1. CsRhS2 (space group R-3m): PBEsol CBM effective mass 0.36 m₀
2. AgZn$_{2}$BO$_{4}$ (space group I$\bar{4}$2m): TASK CBM effective mass 0.33 m₀
3. Na2CdPbO4 (space group I-42m): TASK CBM effective mass 0.48 m₀
4. LiNbO3-type MgTiO$_{3}$ (space group R3c): r2SCAN (remark: doubtful) CBM effective mass 1.87 m₀